r2SCAN predicts that LaSc$_{2}$Si$_{4}$(001) surface (space group Immm) has a surface energy σ of 1.1 J m⁻². r2SCAN predicts that Ba$_{3}$SnO$_{4}$(021) surface (space group P2$_{1}$/c) has a surface energy σ of 0.5 J m⁻².